At the ωB97M-V/C-PCM//B3LYP-D4 level, the aqueous-phase H2O + SiH3-SiH3 step cleaving the Si-Si bond (cluster representation of silicon) (6 further explicit waters, in pure water, associative path) (remark: this method missed its lab check) shows a ΔG of the reactant complex vs. separated reactants (25 °C) of 29.7 kJ mol⁻¹, a Gibbs energy change at 25 °C on going from the separated reactants to transition state 1 (Si-O formation accompanied by 2 H transfers) of 117.6 kJ mol⁻¹, a ΔG for forming the first intermediate, an adduct, from the separate reactants at 25 °C of 111.0 kJ mol⁻¹, a free energy of the second transition state (Si–Si bond breaking) with respect to the isolated reactants at 25 °C of 128.2 kJ mol⁻¹, a ΔG(separated reactants → Int2) at 25 °C, with the bond cleaved and a new substituent on the central atom of 109.6 kJ mol⁻¹ and a relative Gibbs energy of the third transition state (hydrogen transfer, 25 °C, separated reactants = 0) of 109.2 kJ mol⁻¹.